Simulation summary

## amorphous indium gallium zinc oxide with an atomic ratio of In:Ga:Zn = 2:2:1, In atom (bonded to 6 O at 2.04 to 2.62 Å), defect-free, quenched sample 6
r2SCAN with semicore states results
remark: such values missed their lab check, which had only other elements; a learned potential made the glass
nuclear quadrupole interaction constant C_Q(¹¹⁵In): 271 MHz